DFT results

Q: What does r2SCAN+rVV10 give for non-crystalline Ge-Se-Te-Sb (29 at.% Se, 15 at.% Te and 11 at.% Sb, balance Ge) (remark: a learned potential made the glass)?
A: The harmonic heat capacity at 100 K is 0.207 kJ/(kg K), the harmonic heat capacity at 150 K is 0.242 kJ/(kg K), the harmonic heat capacity at 200 K is 0.258 kJ/(kg K), the harmonic heat capacity at 250 K is 0.266 kJ/(kg K), the harmonic heat capacity at 300 K is 0.271 kJ/(kg K) and the harmonic heat capacity at 400 K is 0.276 kJ/(kg K).